Computed values

Task: estimate the DFT-PBEsol result for ZrTiO4 [I41md] (remark: doubtful: two programs disagree under PBEsol).
Answer: lowest optical phonon at the zone centre (negative if imaginary) 60.61 cm⁻¹